Simulation summary

a-SiO2 slab with 4.1 surface OH per nm², reaction [C4H9O3P]H* + Hf(MeCp)2Me(OMe) → [C4H9O3P]Hf(MeCp)2(OMe)* + CH4 (Hf(MeCp)2Me(OMe) = methoxo(methyl)bis(methylcyclopentadienyl)hafnium) at a full inhibitor layer of butylphosphonic acid (bound by BuPO3H2 + OH* → PC4H10O3* + H2O; 3.4 per nm²), less one molecule per cell,, 1.45 nm² slab cell, gas phase at 10 Pa
functional: transition-state theory on r²SCAN+rVV10
remark: not checked against measurements; from a constrained structure, not a true saddle; one patch of a glass that a learned potential made; the slab has a lower form; the true top may be higher; with estimated vibrations
log₁₀ of the net reaction rate per surface site (s⁻¹) at 150 °C, side reactions ignored: -1.5
log₁₀ of the net reaction rate per surface site (s⁻¹) at 250 °C, side reactions ignored: -2.0
log₁₀ of the net reaction rate per surface site (s⁻¹) at 350 °C, side reactions ignored: -2.2